Ru(CH$_{2}$C(CH)CH$_{2}$)(CO)$_{3}$(ad) → Ru(CO)$_{3}$(ad) + CH$_{2}$C(CH)CH$_{2}$(ad) on RuAl(110) (Al/Ru termination) was studied in harmonic transition-state theory on r²SCAN+rVV10//rev-vdW-DF2 (remark: the same calculation in rev-vdW-DF2 missed its lab check on barriers; the barrier may be far too high, as the path may not begin at the reactant's lowest pose; the slab's lower magnetic state isn't used), where its log10 of the reverse rate constant in s⁻¹ at 300 °C, per site at unit coverages equals 8.7.

Within r2SCAN, an O atom (bonded to 2 Ga and 1 Zn; 3.94 Å from the defect) at interstitial H (charge -1; as a hydroxyl; nearest metals Zn at 2.3 Å, Ga at 2.4 Å, Ga at 2.5 Å, Zn at 2.6 Å and Ga at 3.3 Å) in a-GaZnO (Ga:Zn = 2:1) (remark: such values missed their lab check; a learned potential made the glass; it may ionize in a larger cell; metals trap two of the electrons) is found to have a nuclear quadrupole coupling constant C_Q of ¹⁷O of 6.47 MHz and an asymmetry parameter η of the electric field gradient tensor of 0.33.

A Zn atom (bonded to 4 O; 3.70 Å from the defect) at an O vacancy holding one H (charge -1; as H on metal; the missing O was bonded to 2 Ga and 2 Zn; nearest metals Ga at 1.6 Å, Zn at 1.7 Å, Zn at 2.0 Å, Ga at 2.5 Å and Zn at 3.4 Å) in amorphous InGaZnO$_{4}$ generated with a cooling rate of 3 K/ps was studied in LAK on r²SCAN geometries (remark: such values missed their lab check; a learned potential made the glass; it may ionize in a larger cell; metals trap two of the electrons, and in HSE06 such forms are almost never as stable as charge +1; the sign means little, as η is near 1), where its ⁶⁷Zn NQCC (C_Q) equals 37.1 MHz.

Within r2SCAN, a Zn atom (bonded to 4 O; 2.42 Å from the defect) at an O vacancy holding one H (charge -1; as H on metal; the missing O was bonded to 2 Ga and 1 Zn; nearest metals Zn at 1.7 Å, Ga at 1.9 Å, Zn at 2.5 Å, Zn at 3.0 Å and Ga at 3.1 Å) in a-GaZnO (Ga:Zn = 1:1) (remark: not checked against measurements; a learned potential made the glass; metals trap two of the electrons; includes a lasting rearrangement of the glass; without the cell's charged background, about 0.2 eV higher per unit of positive charge; with the core hole its sign may differ) is found to have an initial-state Zn 1s binding energy relative to the average for zinc in the defect-free film of 0.22 eV and a Zn 1s binding energy shift without final-state effects, relative to the same atom in the absence of the defect of -0.21 eV.

Within rev-vdW-DF2 with spin-orbit coupling, a bilayer of ZrSSe (Se-Zr-S from the bottom) on ZrSSe (S-Zr-Se from the bottom) in AbC AcB stacking (stacking listed bottom to top, anions in uppercase) (remark: not checked against measurements) is found to have a VBM at Γ relative to the vacuum level above of -5.777 eV, a layer-projected weight of the valence band maximum (VBM) on layer 1 from the bottom of 77 %, a layer-projected weight of the valence band maximum (VBM) on layer 2 from the bottom of 23 %, a conduction band minimum at M relative to the top vacuum level of -5.337 eV, a CBM weight on layer 1 from the bottom of 1 % and a CBM weight on layer 2 from the bottom of 99 %.

Within HSE06 on r²SCAN geometries, a Ga atom (bonded to 5 O; 3.56 Å from the defect) at an O vacancy holding two H (charge +2; as one H on metal and a hydroxyl; the missing O was bonded to 1 In, 2 Ga and 1 Zn; nearest metals Ga at 1.8 Å, Ga at 2.3 Å, In at 2.4 Å, Zn at 2.8 Å and Ga at 3.4 Å) in a-InGaZnO (In:Ga:Zn = 2:3:1) (remark: such values missed their lab check; a learned potential made the glass) is found to have a ⁷¹Ga QCC (C_Q) of 13.1 MHz.

Within DD-PBE0 on HSE06 geometries, Ir on In's site in bixbyite In2O3 [Ia-3] (charge +1, spin 1/2, on the In site with 6 O at a mean 2.18 Å, about Ci symmetry, nucleus: In with 6 O at 2.11 to 2.22 Å, 3.83 Å from the atom with the most spin, mean of 4 alike) is found to have a ¹¹⁵In nuclear quadrupole coupling constant of -136 MHz and a Voronoi atomic spin population ρ of 0.001 electrons.

SiF$_{2}$ adsorbed on the Pt(111) surface was studied in RPBE//rev-vdW-DF2 (remark: the same calculation in rev-vdW-DF2 missed its lab check), where its E$_{ads}$ (negative if bound) equals -2.76 eV and its formation energy relative to HF(g), SiH$_{4}$(g) and H$_{2}$(g) equals -3.65 eV.

a free-standing (011) film of 8 cation layers cut from polar orthorhombic (Pca21) Hf0.5Zr0.5O2 (polar axis c, Hf and Zr in alternate planes, with 1 × (O replaced by NH) on each face per 37 Å² cell) was studied in r²SCAN+rVV10 (remark: not checked against measurements; it may have no barrier to the lower form; only metastable), where its average metal–oxygen bond distance for O bonded to 2 cations at the negatively poled surface equals 2.05 Å, its mean QTAIM charge of O coordinated by 2 cations at the negative-polarization surface equals -1.31 e, its average metal–oxygen bond distance for O bonded to 3 cations at the negatively poled surface equals 2.12 Å, its mean QTAIM charge of O coordinated by 3 cations at the negative-polarization surface equals -1.31 e, its average bond length of OH coordinated to 2 cations on the negatively polarized surface equals 2.22 Å and its mean q$_{Bader}$ of OH bound to 2 cations (P− surface) equals -0.72 e.

The reaction O(surface) + 2 HF(g) → 2 F(surface) + H2O(g) on α-cristobalite SiO2(101) with 4.9 F per nm², after replacing 1.8 O per nm² by 2 F each (1.63 nm² cell) was studied in rev-vdW-DF2//r²SCAN+rVV10 (remark: not checked against measurements), where its average reaction energy from zero to this coverage equals -0.76 eV and its avg. reaction energy, initial coverage 1.2 nm⁻², final coverage as stated equals -0.79 eV.

Within HSE06, the N-N pair (N$_\text{O}$–N$_\text{O}$) in tetragonal rutile O$_{2}$Sn (charge 0, spin 1, about C2h symmetry, nucleus: N with 3 Sn at 2.10 to 2.11 Å, part of the defect and with the most spin, mean of 2 alike) is found to have a p-projected spin magnetization within the atom's PAW sphere of 0.586 electrons.

Mn on Al's site in α-Al2O3 [R-3c] (charge +1, spin 3/2, about C3 symmetry, nucleus: Al with 6 O at 1.85 to 1.96 Å, 3.28 Å from the atom with the most spin, mean of 3 alike) was studied in DD-PBE0 on HSE06 geometries (remark: the sign means little, as η is near 1), where its ²⁷Al C$_{Q}$ equals -1.84 MHz.

Within optB86b-vdW, a bilayer of GaSe-type Ga2SSe (Se-Ga-Ga-S from the bottom) on GaS in AbbA AccA stacking (sites labeled bottom to top, uppercase for anions and lowercase for cations, strained to the same lattice parameter) (remark: not checked against measurements) is found to have an electrostatic potential of the top vacuum region relative to the bottom one of -271.4 mV.

Within rev-vdW-DF2, the elementary step HI_ad → H_ad + I_ad on the Mo(110) surface in the presence of 3.6 coadsorbed PF$_{3}$ per nm² (slab cell with a surface area of 1.12 nm²) (remark: this method missed its lab check on clean surfaces' barriers; the saddle is mainly another motion than the bond's breaking) is found to have an activation barrier relative to the adsorbed reactant of 0.06 eV and a transition-state energy relative to the separately adsorbed products of 2.45 eV.

Within RPBE at r²SCAN's lattice, Sn on Ge's site next to interstitial F in zinc-blende SiGe [F-43m] (an ordered alloy, charge +1, C1 but nearly Cs symmetry) (remark: the defect has a further local mode, which wasn't calculated) is found to have a bond length r(F–Si) at the defect centre (64-site cell, one-point Brillouin-zone sampling) of 1.702 Å.

Br substituting for O (Br$_\text{O}$) in rhombohedral BaO$_{3}$Ti was studied in DD-RSH-CAM (remark: this method missed its lab check), where its transition level ε(0/+) measured from the VBM equals 4.29 eV and its transition level ε(0/+) measured down from the CBM equals 0.90 eV.